Calculated properties

Within G0W0@ωB97X-D3(BJ)//ωB97X-D3(BJ), gaseous AlI3 (name: aluminium triiodide) is found to have a binding energy of the occupied level numbered 1 from the HOMO, degenerate sets counted once of 9.8 eV.